CdSnS₃ (space group Pnma) by vdW-DF2 → volume 24.6 Å³ per atom
ZnHgSnGeP₄ (space group I4̄) by CAM-B3LYP+SOC → calculated band gap 3.68 eV
Ta3W2Ru (space group P4/mmm) by HSE06 hybrid DFT (remark: without LO-TO splitting) → highest zone-center phonon 229 cm⁻¹
Mg2SbAs3 (space group C2) by SevenNet-0 (machine-learned potential) → formation energy -0.27 eV per atom
half-Heusler MgPtSb (space group F4̄3m) by HSE12s → lowest optical phonon at the zone centre (negative if imaginary) 138.8 cm⁻¹
AgRhS₂ (space group P3̄m1) by r2SCAN meta-GGA (remark: without LO-TO splitting) → highest zone-center phonon 308 cm⁻¹
BaMgIn₃ (space group I4̄m2) by HSE06 hybrid DFT → volume 29.6 Å³ per atom
Cd₂Zn₂STe₃ (space group Amm2) by DFT-LDA (remark: doubtful: the gap is so narrow that the bands may be inverted) → electron effective mass 0.06 electron masses